Simulation summary

Crystal  Method  Remark  Result
boundary diffusion of Ag along the Σ5 (001) TGB in face-centered cubic Cu  RPBE  the same calculation in r2SCAN missed its lab check  energy of substitutional Ag relative to the lowest-energy Ag configuration there 0.00 eV; energy of substitutional Ag paired with an Cu-site vacancy, relative to the lowest-energy Ag state there 0.39 eV; relative energy of the Ag interstitial or interstitialcy, referenced to the most stable Ag state there 0.56 eV
Ag diffusing along the (101̄2)[12̄10] STGB of hcp Ru  PBEsol  the same calculation in r2SCAN missed its lab check  energy of substitutional Ag relative to the lowest-energy Ag configuration there 0.00 eV; energy of substitutional Ag paired with an Ru-site vacancy, relative to the lowest-energy Ag state there 1.19 eV